First-principles data

With r2SCAN+rVV10, we obtain for LiCd2Zn2AlS6 in I-42d an enthalpy of formation of -1.08 eV per atom.
With DFT (r2SCAN), we obtain for TaW3 in C2/m an enthalpy of formation of -0.10 eV per atom.
With DFT (r2SCAN), we obtain for CaRh2ZnP in P4/nmm an enthalpy of formation of -0.88 eV per atom.
With DFT (r2SCAN), we obtain for Sr2LaSb3O11 in Pn-3 an enthalpy of formation of -2.27 eV per atom.
Calculations on Na2Cd in P63/mmc with r2SCAN+rVV10 yield an enthalpy of formation of 0.04 eV per atom.
Calculations on Ru2O2F5 in P-1 with DFT (r2SCAN) yield an enthalpy of formation of -1.63 eV per atom.
Calculations on BeGa2O4 in R-3 with DFT (r2SCAN) yield an enthalpy of formation of -2.33 eV per atom.
Calculations on CaFe2Al3 in P6/mmm with DFT (r2SCAN) yield an enthalpy of formation of -0.19 eV per atom.
With DFT (r2SCAN), we obtain for MgB2C2 in Pbcm an enthalpy of formation of -0.21 eV per atom.
Calculations on Ga3AlAs4 in I-42m with DFT (r2SCAN) yield an enthalpy of formation of -0.49 eV per atom.
Calculations on Y7Ge6Se20 in P2/m with r2SCAN+rVV10 yield an enthalpy of formation of -1.23 eV per atom.
Calculations on MgZnTeSe in P3m1 with hybrid DFT (HSE06) yield an enthalpy of formation of -1.01 eV per atom.
With DFT (r2SCAN), we obtain for Zr9O2N4 in P-3c1 an enthalpy of formation of -1.83 eV per atom.
With DFT (r2SCAN), we obtain for Mn2FeRh4Sb in I4/mmm an enthalpy of formation of -0.41 eV per atom.
Calculations on Ca2ZnTiO5 in Ima2 with DFT (r2SCAN) yield an enthalpy of formation of -2.96 eV per atom.
Calculations on K2ZnHfSeS3 in Cm with DFT (r2SCAN) yield an enthalpy of formation of -1.48 eV per atom.